SG4 predicts that orthorhombic NiInSn in #46 (remark: doubtful: the cell and its end members may not have kept one structure) has a ΔH_mix relative to NiIn₂ (I4/mcm) and NiSn₂ (I4/mcm) of -22.93 meV atom⁻¹.